Calculated properties

Calculations on the etch step CHF3(g) → CF2 (near the surface, with no covalent bond to it) + F (on 1 Al) + H (on 1 N) (CHF3 breaking its C-F bond) on bare AlN(10-10) slab (A_cell = 0.93 nm²) with r²SCAN+rVV10 yield a ZPE correction to the activation energy from the adsorbed state of -0.16 eV, a transition-state ZPVE relative to that of the separated reactants of -0.14 eV, a ZPE correction to the reactant adsorption energy of 0.02 eV and a zero-point energy correction to the reaction energy relative to the separated reactants of -0.08 eV.